Computed values

Q: What does DFT (r2SCAN) give for YLuO3 in Pm-3m, no. 221?
A: The density is 7.079 g/cm³, the mean distance to the nearest neighbour is 2.264 Å, the lattice constant a is 4.182 Å and the mean distance from the Lu site to its 6 nearest neighbours is 2.091 Å.

Experimentally, NbCl5 (C2/m) has a density of 2.8 g/cm³.
Q: What does r²SCAN+D3(BJ) give for NbCl5 in I4/m, no. 87?
A: The density is 2.852 g/cm³, the mean distance to the nearest neighbour is 2.341 Å, the lattice constant a is 7.963 Å, the lattice constant c is 4.961 Å and the mean distance from the Cl site to its first shell of neighbours is 2.369 Å.

Measurements on KO3I (P1) find a density of 3.9 g/cm³ (293 to 298 K).
Task: estimate the DFT (PBE) result for rhombohedral KO3I in R3m, no. 160.
Answer: density 3.773 g/cm³, mean distance to the nearest neighbour 2.057 Å, lattice constant a 6.290 Å, lattice constant c 8.246 Å and mean distance from the I site to its 3 nearest neighbours 1.839 Å

Q: What does DFT (PBEsol) give for SiSn in F-43m?
A: The density is 4.519 g/cm³, the mean distance to the nearest neighbour is 2.597 Å, the lattice constant a is 5.998 Å and the shortest distance from Sn to another atom is 2.597 Å.

Q: What does DFT (PBE) give for Mg2GeZnO4 in Amm2, no. 38?
A: The density is 3.734 g/cm³, the mean distance to the nearest neighbour is 2.008 Å, the lattice constant a is 3.346 Å, the lattice constant b is 8.044 Å, the lattice constant c is 8.282 Å and the mean distance from the Ge site to its 4 nearest neighbours is 2.184 Å.

Q: What does DFT (PBEsol) give for Na4BN2Cl in P4/mmm?
A: The density is 1.333 g/cm³, the mean distance to the nearest neighbour is 2.066 Å, the lattice constant a is 4.792 Å and the mean distance from the Na site to its 2 nearest neighbours is 2.402 Å.

Q: What does DFT (r2SCAN) give for BaCu2PAs in P4mm, no. 99?
A: The density is 5.165 g/cm³, the mean distance to the nearest neighbour is 2.497 Å, the lattice constant a is 4.174 Å, the lattice constant c is 6.833 Å and the mean distance from the Cu site to its 4 nearest neighbours is 2.400 Å.

Task: estimate the PBE+D3(BJ) result for W4S5Se3 in Pm (Pm order with 40% unlike pairs).
Answer: density 8.564 g/cm³, mean distance to the nearest neighbour 2.439 Å, lattice constant a 5.540 Å, lattice constant b 3.200 Å, lattice constant c 12.39 Å and β of the conventional cell 90.02 °